Calculated properties

crystal, space group, case, functional, remark, result
gas-phase negative ion formation via e⁻ + WOS2 → WOS + S⁻, -, -, CCSD(T)//ωB97X-D3(BJ), not checked against measurements; some of this molecule's thresholds have a large triples correction; a ground state's spin is unsure, thermochemical onset at 0 K 2.66 eV
α-Ga2O3, "R-3c, rhombohedral", "Al(Ga), neutral, 1e20 defects/cm³", r2SCAN + T-matrix and Boltzmann transport, this method missed its lab check, mean phonon-defect scattering rate τ⁻¹ at 1.5 THz from the force-constant perturbation VK alone 0.022 ns⁻¹; mean phonon-defect scattering rate τ⁻¹ at 2 THz from the force-constant perturbation VK alone 0.10 ns⁻¹; mean phonon-defect scattering rate τ⁻¹ at 3 THz from the force-constant perturbation VK alone 1.1 ns⁻¹; mean phonon-defect scattering rate τ⁻¹ at 4 THz from the force-constant perturbation VK alone 7.2 ns⁻¹; mean phonon-defect scattering rate τ⁻¹ at 6 THz from the force-constant perturbation VK alone 5.3 ns⁻¹; mean phonon-defect scattering rate τ⁻¹ at 8 THz from the force-constant perturbation VK alone 6.2 ns⁻¹
gaseous Zn(NiPr2), -, name: (diisopropylamido)zinc, ωB97M-V without VV10//ωB97X-D3(BJ), not checked against measurements, electronic contribution to the mean static polarizability 17.7 Å^3
one H2O molecule on free-standing pristine monolayer InSe, -, at the transition state for passing through, r2SCAN+rVV10, bonds of the sheet break open, center-of-mass height h_COM measured from the sheet midplane 2.57 Å; angle between the line from the molecule's O to the mean of its H and the normal that points away from the sheet 13 degrees; Bader net charge Q_mol on the molecule -0.10 e; minimum distance between O of the molecule and In of the sheet 2.20 Å; minimum distance between H of the molecule and Se of the sheet 1.90 Å; longest O-H bond length in the molecule 1.029 Å
Mo, Im-3m, "Ti migration by the vacancy mechanism, on Mo's site, paired with a vacancy of Mo", DFT (r2SCAN), this method missed its lab check on differences between solutes, intrinsic diffusion activation energy (equilibrium vacancies) 4.60 eV; extrinsic diffusion activation energy (fixed vacancy concentration) 1.49 eV
the reaction Si3H8* + Cl* → SiH3SiH2SiH2* + HCl* on Si-terminated C54-TiSi2(111) precovered with 10.3 Cl per nm², -, 1.36 nm² cell, harmonic transition-state theory on optB88-vdW//rev-vdW-DF2, "the same calculation in rev-vdW-DF2 missed its lab check on clean surfaces' barriers; the surface itself rearranges; the layer rearranges into a lower form than its reference; an adsorbed state may be short-lived; the layer has a lower arrangement that the search missed; the barrier may be too high, as the path starts above the reactants' lowest state; may include a further rebuilding of the surface", "log10 of the reverse rate constant in s⁻¹ at 300 °C, per site at unit coverages -5.6"
bare Ru(0001), -, "reaction RuO4 → RuO3* + O* at a full inhibitor layer of butanal (bound by butanal → C4H7O* + ½ H2; 3.8 per nm²), 1.57 nm² cell", optB88-vdW//r2SCAN+rVV10, "not checked against measurements; the inhibitors move aside, over an unknown barrier", "reaction energy to the adsorbed products, relative to the separated reactants -3.35 eV"
gas-phase silyl group transfer between Hf(CH3O)4 and SiH4 producing Hf(CH3O)3(SiH3) and CH3OH, -, -, transition-state theory with Eckart tunneling on ωB97M-V//ωB97X-D3(BJ), not checked against measurements, "log10 k at 100 °C (high-pressure limit, k in cm³ molecule⁻¹ s⁻¹) -33.7; log10 k at 200 °C (high-pressure limit, k in cm³ molecule⁻¹ s⁻¹) -29.1; log10 k at 300 °C (high-pressure limit, k in cm³ molecule⁻¹ s⁻¹) -26.0; log10 k at 400 °C (high-pressure limit, k in cm³ molecule⁻¹ s⁻¹) -23.7"